Simulation summary

Calculations on a pair made of substitutional chlorine on the sulfur site and substitutional rhenium on the molybdenum site (Cl(S)–Re(Mo)) in 2H-MoS2 (No. 194) (2H polytype, at the measured lattice, charge 0, atom: Re with 5 S at 2.31 to 2.38 Å, part of the defect) with r2SCAN ΔSCF (remark: such values missed their lab check, which had only other elements; the frozen core may make Re's shifts too large) yield a core-level Re 4f binding-energy shift (relative to Re on Mo's site at charge +1) of -1.51 eV, an initial-state part of the Re 4f shift (relative to Re on Mo's site at charge +1) of -1.50 eV and a final-state (screening) part of the Re 4f shift (relative to Re on Mo's site at charge +1) of -0.01 eV. Calculations on a pair made of substitutional nitrogen on the selenium site and substitutional rhenium on the tungsten site (N(Se)–Re(W)) in 2H-Se2W (2H polytype, at the measured lattice, charge 0, atom: Re with 1 N at 2.03 Å and 5 Se at 2.51 to 2.53 Å, part of the defect) with HSE06 ΔSCF on r2SCAN geometries (remark: such values missed their lab check, which had only other elements; the frozen core may make Re's shifts too large) yield a core-level Re 4f binding-energy shift (relative to Re on W's site at charge +1) of -0.23 eV.